- reaction MoO2(acac)2* → MoO2(CH3C(O)CC(CH3)O)(acac)* + H* on Mo(110), acac: acetylacetonate: harmonic transition-state theory on rev-vdW-DF2 (remark: this method missed its lab check on barriers) log10 of the forward rate constant in s⁻¹ at 200 °C 7.8, log10 of the forward rate constant in s⁻¹ at 300 °C 8.7, log10 of the forward rate constant in s⁻¹ at 400 °C 9.3, log10 of the reaction probability per gas-surface collision at 300 °C 0.0
- amorphous gallium zinc oxide with an atomic Ga:Zn ratio of 1:2, Zn atom (neighbours O at 1.90, 1.92 and 1.93 Å; nearest metal Zn at 2.94 Å; 2.36 Å from the defect) at an O vacancy (charge +1; the missing O was bonded to 4 Zn; nearest metals Zn at 1.8 Å, Zn at 2.4 Å, Zn at 2.5 Å, Zn at 2.5 Å and Ga at 3.2 Å): DFT-r2SCAN (remark: not checked against measurements; a learned potential made the glass; the isotropic part lacks core polarization; this form is never the stable one in HSE06) ⁶⁷Zn isotropic hyperfine parameter A$_{iso}$ 29.2 MHz, smallest-magnitude ⁶⁷Zn A-tensor principal component 23.0 MHz, principal ⁶⁷Zn hyperfine coupling constant of intermediate magnitude 25.8 MHz, ⁶⁷Zn hyperfine coupling A$_{zz}$ (largest-magnitude principal value) 38.9 MHz
- α-cristobalite SiO$_{2}$(101) surface with 4.9 single silanol groups per nm², N atom (in C6H18HfN3; bonded to 2 C and Hf; one of 2 alike) of the adsorbed product of the step O-Hf(NEtMe)3* + NH3 → O-Hf(NH2)(NEtMe)2* + HNEtMe (earlier: Hf(NEtMe)4 binds at O-H and loses NEtMe as HNEtMe), surface concentration Γ = 0.61 nm⁻²: PBEsol ΔSCF on r2SCAN+rVV10 geometries (remark: its lab check passed, but had no case like this; the product may have lower forms) binding energy E$_{b}$ of the nitrogen 1s level with respect to the vacuum level of the surface without adsorbates (calibrated to one measured line) 403.03 eV
- bare monoclinic HfO2(-111), ordered monolayer of the thiol C2H6S (R-SH → RS* + H*, R = ethyl, H* on a surface anion), 4.58 molecules per nm², 2 per cell: rev-vdW-DF2 (remark: not checked against measurements; protons moved, so the layer isn't quite the equation's product) monolayer formation energy per molecule from the uncoated substrate and the vapor (negative values favorable) -1.29 eV, area-normalized reaction energy with respect to the uncoated substrate and the vapor (negative values favorable) -5.9 eV/nm²